compound & system & theory & remark & reaction energy before product desorption, relative to the separated reactants [eV] \\
\hline
hydroxylated monoclinic HfO$_2$($\bar{1}$11) surface with 2.3 terminal and 2.3 bridging OH groups per nm² & reaction O-[C3H9Si]* + MoO2Cl2 → O-MoOCl2(O[C3H9Si])* at a full inhibitor layer of (dimethylamino)trimethylsilane (bound by SiMe3(NMe2) + H* → SiC3H9* + C2H7N; 3.1 per nm²), less one molecule per cell,, A = 1.31 nm² per cell & r2SCAN+rVV10 & not checked against measurements; the reference layer relaxed to a lower form & -2.11 \\